Computed values

- Th2COSe (P3m1): r2SCAN meta-GGA computed smallest direct band-gap energy Eg,dir 1.80 eV